First-principles data

Task: estimate the r2SCAN+D3(BJ)-ATM result for a neutral Cd-on-Sn antisite in Cd3ZnSn2O8 (Imm2) (28-atom cell).
Answer: calculated largest Eg near the Fermi energy 0.954 eV and calculated energy gap between occupied and unoccupied states 0.000 eV

Task: estimate the HISS result for the (100) surface of NaAlSe2 (I4/mcm) (3.8 Å film) (remark: doubtful: it includes the strain energy of another functional's geometry).
Answer: γ_surf 0.17 J/m^2

Task: estimate the LDA result for a (11-20)-oriented trigonal Al2C surface (P-3m1) (7.7 Å film).
Answer: electronic DOS in a window of about ±0.2 eV centered on the Fermi energy 0.184 states/eV per atom

Q: What does r2SCAN+D3(BJ) give for rhombohedral ordered Sb2S0.5Se0.5Te2 (R3m)?
A: The calculated energy gap between occupied and unoccupied states is 0.153 eV.

Task: estimate the HSE12s result for Bi substituting for Ge in L12 Ni3Ge (Pm-3m) (1 in 8).
Answer: electronic DOS in a window of about ±0.4 eV centered on the Fermi energy 0.362 states/eV per atom

Q: What does vdW-DF-cx give for a (110)-oriented tetragonal RuPt8 surface (I4/mmm) (11.7 Å film)?
A: The electronic DOS in a window of about ±0.2 eV centered on the Fermi energy is 1.810 states/eV per atom.

Q: What does r2SCAN+SOC give for Sn(In)× in rhombohedral Ni3InSnSe2 (R-3m) (28-atom cell, from the pure elements)?
A: The formation enthalpy is 0.51 eV.

Q: What does WC give for cubic ordered Ba0.25Sr0.75Po (Pm-3m)?
A: The harmonic average of the effective mass of holes over crystal directions is 0.248 m₀.

Task: estimate the PET-OMat-S (machine-learned potential) result for V(Fe)× (site 1 of 6) in orthorhombic Fe14CoSi (Cmmm) (32-atom cell, from the pure elements).
Answer: formation enthalpy 2.20 eV

Q: What does PET-OMat-S (machine-learned potential) give for orthorhombic TaVGa (Imma)?
A: The cell volume per atom is 15.4 Å³ per atom.

Q: What does PBEsol give for Ca substituting for Lu in fergusonite LuNbO4 (C2/c) (1 in 4)?
A: The energy of substitution is 3.81 eV.

Task: estimate the r2SCAN result for H(i)× in tetragonal Mg5Zn (P4/mmm) (54-atom cell).
Answer: maximum host-atom displacement 0.063 Å

Q: What does r2SCAN give for Ir(Ni)× (5-fold site) in tetragonal La2Ni3IrGe4 (P4mm) (30-atom cell)?
A: The mean radial displacement of the defect's first coordination shell (positive outward) is 0.080 Å and the maximum host-atom displacement is 0.092 Å.

Task: estimate the TASK result for a (110)-oriented zinc-blende BePo surface (F-43m) (6.2 Å film).
Answer: E_vac − E_CBM 3.21 eV

Task: estimate the rigid-ion Morse (force field) result for tetragonal ordered Mg0.5Zn0.5O (I4_1/amd).
Answer: cell volume per atom 9.3 Å³ per atom

Task: estimate the LDA result for monoclinic BaCuAgO2 (C2/c) (remark: doubtful: it includes the strain energy of another functional's geometry).
Answer: ΔHf -1.48 eV per atom